Calculated properties

* Co4Ru5V (P4/mmm, no. 123): PET-OMat-S (machine-learned potential) c11 208.2 GPa, c12 255.3 GPa, c13 182.7 GPa, c33 290.3 GPa, c44 116.3 GPa
* bismuth(III) arsenate (I-4, no. 82): DFT-PBEsol (remark: doubtful: the cell is unstable against strain in DFT) c11 3.60 GPa, c12 14.70 GPa, c13 5.93 GPa, c33 11.04 GPa, c44 -3.97 GPa
* HgPbS2 (R-3m, no. 166): MACE-MPA-0 (machine-learned potential) c11 59.54 GPa, c12 74.70 GPa, c13 48.78 GPa, c33 82.93 GPa, c44 -13.38 GPa
* TaLaBa2O6 (R-3, no. 148): SevenNet-l3i5 (machine-learned potential) (remark: doubtful: the cell is unstable against strain in DFT) c11 51.64 GPa, c12 236.7 GPa, c13 84.86 GPa, c33 166.4 GPa, c44 -110.8 GPa
* SrNa4CS (P-6m2, no. 187): SevenNet-l3i5 (machine-learned potential) c11 15.66 GPa, c12 60.87 GPa, c13 13.50 GPa, c33 59.53 GPa, c44 -15.45 GPa
* AlPtCoTi (P4mm, no. 99): SevenNet-l3i5 (machine-learned potential) c11 196.1 GPa, c12 207.1 GPa, c13 205.2 GPa, c33 253.5 GPa, c44 69.82 GPa
* SnWS4 (P-3m1, no. 164): PBE+D3(BJ) c11 192.4 GPa, c12 58.61 GPa, c13 7.72 GPa, c33 50.63 GPa, c44 -3.71 GPa
* bismuth scandium oxide (P3m1, no. 156): DFT-PBE (remark: doubtful: the cell is unstable against strain in DFT) c11 147.5 GPa, c12 145.9 GPa, c13 67.42 GPa, c33 95.67 GPa, c44 48.91 GPa
* face-centered cubic molybdenum: DFT-PBE (remark: doubtful: the cell is unstable against strain in DFT) c11 115.0 GPa, c12 300.0 GPa, c44 -4.41 GPa
* ZnSiPSb (R3m): PET-MAD-S 1.6 (machine-learned potential) c11 60.25 GPa, c12 65.87 GPa, c13 36.80 GPa, c33 113.8 GPa, c44 29.63 GPa
* tetragonal barium acetylide: DFT (r2SCAN) (remark: doubtful: the cell is unstable against strain in DFT) c11 73.05 GPa, c12 32.37 GPa, c13 13.93 GPa, c33 143.1 GPa, c44 -0.97 GPa
* Pb3MgO4 (P4/mmm): DFT-PBEsol (remark: doubtful: the cell is unstable against strain in DFT) c11 157.4 GPa, c12 67.27 GPa, c13 31.81 GPa, c33 22.69 GPa, c44 -9.14 GPa